Computed values

* BiGe₄Sb₃Te₁₀ (#6): GGA-PBE (remark: doubtful: the k-points may have missed a band edge, or a crossing of bands) calculated band gap 0.2 eV
* ordered W₀.₂₅Mo₀.₇₅N (#187), V_{Mo}× center (site 2 of 2), 32-atom cell: LDA density of states within about 0.4 eV of the Fermi level 0.378 states/eV per atom
* wurtzite CSn, (112̄0)-oriented surface, 5.3 Å film, hydrogen-capped: GGA-PBE ionization potential 5.0 eV
* ordered Ge₂.₅Si₀.₅N₄ (#216), Al_{Ge} center (4-fold site), 1 in 10: PBE+D3 (remark: doubtful: the moment doesn't fit the electron count, so bands are partly filled on this k-mesh) net spin moment of the cell 0.779 μB, largest spin moment on one atom 0.091 μB
* ordered Sn₀.₂₅Si₀.₇₅ (#115), As_{Sn} center, 1 in 8: GGA-PBEsol calculated gap between filled and empty levels 0.000 eV
* ordered In₀.₅Al₀.₅P (#31), (100)-oriented surface, 8.0 Å film: HSE06 electron affinity 3.4 eV
* Bi2Sb2SeTe5 (P2/m), sheet, 2 layers: PBE+D3(BJ) calculated smallest direct gap 0.465 eV
* Fe₂NiC (iron nickel carbide) (#9): GGA-PBE net moment 0.9 μB per atom
* AlGaN2 (P3m1): r²SCAN calculated widest gap near the Fermi level 3.544 eV, calculated gap between filled and empty levels 3.544 eV
* NbS₂Se₂Ta (#156), As_{S} center (next to 3 Nb), 25% As: LDA density of states within about 0.4 eV of the Fermi level 0.744 states/eV per atom
* Ni4As3Bi (Pmm2): GGA-PBE density of states within about 0.4 eV of the Fermi level 0.638 states/eV per atom
* Ta2Ag (Cmmm), neutral Ta-on-Ag antisite, 36-atom cell: GGA-PBE density of states within about 0.4 eV of the Fermi level 0.921 states/eV per atom
* HfS₅SeSn₂ (#156): HSE06@PBE calculated widest gap near the Fermi level 1.505 eV, calculated gap between filled and empty levels 1.505 eV
* F₁₂MnSb₂ (#2), freestanding sheet, 1 layer: LAK largest spin moment on one atom 4.624 μB
* GeSSe (#156), freestanding sheet, 1 layer: LDA (remark: doubtful) electron affinity 5.6 eV
* Ca₂ClFeO₃ (#129), freestanding sheet, 2 layers: r2SCAN+rVV10 work function 4.5 eV
* layered perovskite LaLiO₄Ti, (100)-oriented surface, 3.8 Å film: HSE06+D3(BJ)-ATM calculated band gap 5.0 eV
* Lu-Pd-In compound Lu₂Pd₂In, slab model of the (100) surface, about 8 Å thick (on the ordered crystal's own axes): GGA-PBEsol work function 3.4 eV
* orthorhombic GeS (Pnma), sheet, 4 layers: LDA cleavage energy 0.6 J/m²
* rhombohedral Cl₃Cr, freestanding sheet, 2 layers: LAK electron affinity 4.9 eV
* Hf-Au-Cu compound Hf₄AuCu (#12), (100)-oriented surface, 5.7 Å film: GGA-PBE work function 3.8 eV
* ordered MgSe₀.₅S₀.₅ (#123): GW (G₀W₀@PBE) calculated band gap 3.3 eV
* IrCoCdSi (P4mm), (110) surface, 4.0 Å film: GGA-PBEsol density of states within about 0.2 eV of the Fermi level 1.166 states/eV per atom, spin polarisation near the Fermi level -45.18 %, largest spin moment on one atom 1.331 μB
* HfMo₂S₆ (hafnium molybdenum sulfide), freestanding sheet: AM05 work function 5.4 eV
* InAlPSb (R3m), Be substituting for Al, 14.3% Be: r²SCAN lattice constant a 4.227 Å, lattice constant c 20.87 Å, mean distance from the doped site to its 4 nearest neighbours 2.387 Å, change in volume per atom -2.083 %
* Fe₃Al₂Si₃ (iron aluminum silicide) (#2), (100)-oriented surface, 8.4 Å film: BLYP work function 4.1 eV
* PtSTe (#156), Bi_{Te} center, 1 in 9: GGA-PBEsol lattice constant a 3.833 Å, lattice constant c 4.796 Å, mean distance from the doped site to its 3 nearest neighbours 2.737 Å, change in volume per atom 0.817 %
* SnO (tin oxide) (#31), freestanding sheet, 1 layer: rev-vdW-DF2 electron affinity 3.0 eV [measured: SnO (P4/nmm): electron affinity = 3.8 eV (printed film about 4 nm thick, UPS)]
* SSeW (#164), freestanding sheet, 2 layers: PBE+D3(BJ) cleavage energy 0.6 J/m²
* In3GaSe2TeS (P31m): PET-OMat-S (machine-learned potential) (remark: doubtful: it includes the strain energy of another functional's geometry) energy of formation -0.5 eV per atom
* Al₂MnO₄ spinel (#227), Ag_{Mn} center, 1 in 8: GGA-PBE substitution energy 3.4 eV
* Zr2Br3Cl5 (P1): LDA (remark: doubtful: it includes the strain energy of another functional's geometry) energy of mixing from ZrCl4 and ZrBr4 in the P2/c structure 2.077 meV/atom